Computed values

When monoclinic Ba2B6O9(OH)4 (P21) (geometry optimized with r2SCAN) is calculated with an optimally tuned hybrid with spin-orbit coupling, the calculated Eg is 9.13 eV.